Computed values

Crystal & Symmetry & System & Theory & Remark & Result \\
\hline
trigonal Mg₂YAs₂ & P3̄m1, no. 164 & (112̄0) face, d_slab = 10.7 Å & PBEsol & - & electronic DOS in a window of about ±0.2 eV centered on the Fermi energy 0.430 states/eV per atom \\
Mn₂FeGe & - & slab model of the (110) surface, approx. thickness 8 Å, Re instead of the outermost Mn & PBEsol & doubtful & electronic DOS in a window of about ±0.2 eV centered on the Fermi energy 0.736 states/eV per atom; spin polarization near the Fermi level 29.09 %; highest spin magnetic moment among all atomic sites 2.369 Bohr magnetons \\